{"formula": "clean (001)-oriented monoclinic HfO₂ surface", "case": "Al atom (bonded to 2 C and Cl, and to O of the surface) of intact adsorbed AlMe2Cl, coverage 0.95 per nm²", "xc": "r²SCAN on r²SCAN+rVV10 geometries", "remark": "the surface is metastable, as it has a lower form; a bond of the surface opens", "atoms-in-molecules (AIM) charge on Al in the ground state [e]": 2.33, "final-state partial charge on Al from Bader analysis, including the charge of the core hole [e]": 2.45, "extra electrons in the adsorbate's Bader volumes with the core hole relative to the ground state (overestimate of charge transfer)": 0.21}
{"formula": "bare TiN(100)", "case": "Al atom (in CH3AlCl; bonded to C and Cl, and to N and Ti of the surface) of the adsorbed product of the step AlMe2Cl → AlMeCl* + Me*, coverage 0.86 per nm²", "xc": "r²SCAN on r²SCAN+rVV10 geometries", "remark": "the program warned about the relaxation's electronic state; the product may have lower forms", "atoms-in-molecules (AIM) charge on Al in the ground state [e]": 1.66, "final-state partial charge on Al from Bader analysis, including the charge of the core hole [e]": 1.39, "extra electrons in the adsorbate's Bader volumes with the core hole relative to the ground state (overestimate of charge transfer)": 1.02}
{"formula": "clean AlN(101̄0)", "case": "surface Al atom (bonded to 3 N, and to Cl of the adsorbate; 0.1 Å below the adsorbate-free surface's top heavy atom) beside reacted SiHCl3 (split into Cl2HSi (on Al and N) and Cl (on Al)), coverage 1.08 per nm²", "xc": "r²SCAN on r²SCAN+rVV10 geometries", "remark": "other products may be lower", "atoms-in-molecules (AIM) charge on Al in the ground state [e]": 2.39, "final-state partial charge on Al from Bader analysis, including the charge of the core hole [e]": 2.65}
{"formula": "α-Al2O3", "sg": "R-3c", "case": "Ca on Al's site next to interstitial Cu, charge 0", "xc": "r2SCAN", "atoms-in-molecules (AIM) charge of one aluminum atom 0.3 Å from the defect's center [e]": 2.48, "mean Bader charge per atom for 3 O atoms lying 1.7 Å from the defect center [e]": -1.65, "mean Bader charge per atom for 3 O atoms lying 2.3 Å from the defect center [e]": -1.62, "mean Bader charge per atom for 3 O atoms lying 3.5 Å from the defect center [e]": -1.62, "mean Bader charge per atom for 3 O atoms lying 4.1 Å from the defect center [e]": -1.65, "atoms-in-molecules (AIM) charge of one aluminum atom 4.7 Å from the defect's center [e]": 2.51}
{"formula": "pristine Al(111)", "case": "surface Al atom (bonded to 9 Al, and to Si of the adsorbate; 0.2 Å above the adsorbate-free surface's top heavy atom) beside the adsorbed product of the step SiH4 → SiH3* + H*, coverage 0.91 per nm²", "xc": "r²SCAN on r²SCAN+rVV10 geometries", "remark": "the product may have lower forms", "atoms-in-molecules (AIM) charge on Al in the ground state [e]": 0.58, "final-state partial charge on Al from Bader analysis, including the charge of the core hole [e]": -1.09}
{"formula": "amorphous Al2O3 between TaN(001) electrodes", "case": "Al atom (bonded to 4 O at 1.73 to 1.81 Å; 3.4 Å into the amorphous Al2O3 from the electrode's outer plane) in a stack", "xc": "r2SCAN", "remark": "one small model of the interface; the stack has a lower, rebuilt form", "aluminum net charge from Bader partitioning of the ground-state density [e]": 2.58, "electron gain on the core-hole atom in bands within about 1 eV of the Fermi level": 0.08}
{"formula": "pristine Pt(111)", "case": "Al atom (in C4H10AlO; bonded to O and C, and to 2 Pt of the surface) of the adsorbed product of the step AlMe2(OiPr) → AlMe(OiPr)* + Me*, coverage 0.94 per nm²", "xc": "r²SCAN on r²SCAN+rVV10 geometries", "remark": "the program warned about the relaxation's electronic state; the product may have lower forms", "atoms-in-molecules (AIM) charge on Al in the ground state [e]": 2.25, "final-state partial charge on Al from Bader analysis, including the charge of the core hole [e]": 1.96, "extra electrons in the adsorbate's Bader volumes with the core hole relative to the ground state (overestimate of charge transfer)": 1.13}
{"formula": "C-type yttrium oxide", "case": "Al(Y)-Ca(Y) pair, charge -1, on the Y site with 6 O at 2.25 to 2.33 Å, atom: Al with 4 O at 1.85 to 1.88 Å, part of the defect", "xc": "r2SCAN", "QTAIM atomic charge of Al in the ground state [e]": 2.48}
{"formula": "(0001) face of beta-Si₃N₄ bearing 6.0 OH and 6.0 NH species per square nanometre", "case": "Al atom (bonded to 3 C, and to O of the surface) of intact adsorbed AlEt3, coverage 0.67 per nm²", "xc": "r²SCAN on r²SCAN+rVV10 geometries", "remark": "the surface is metastable, as it has a lower form", "atoms-in-molecules (AIM) charge on Al in the ground state [e]": 2.30, "final-state partial charge on Al from Bader analysis, including the charge of the core hole [e]": 2.37, "extra electrons in the adsorbate's Bader volumes with the core hole relative to the ground state (overestimate of charge transfer)": 0.13}
{"formula": "tetragonal niobium trialuminide (NbAl₃)", "sg": "I4/mmm, #139", "case": "D022 structure", "xc": "r2SCAN", "Bader charge of Al on the site with 8 Al and 4 Nb neighbors [e]": 0.14}
{"formula": "HfZrO4", "sg": "Pc", "case": "Al on Zr's site next to F on O's site, polar orthorhombic phase, Hf and Zr in alternate (001) planes, charge -2, on the O site with 2 Zr at 2.04 to 2.16 Å and 1 Hf at 2.13 Å, atom: Al with 5 O at 1.90 to 1.99 Å and 1 F at 1.92 Å, part of the defect", "xc": "r2SCAN", "QTAIM atomic charge of Al in the ground state [e]": 2.53}
{"formula": "hexagonal La2O3", "sg": "P-3m1", "case": "Al on La's site next to Y on La's site, charge 0, atom: Al with 4 O at 1.79 to 1.81 Å and 1 Y at 3.22 Å, part of the defect", "xc": "r2SCAN", "QTAIM atomic charge of Al in the ground state [e]": 2.45}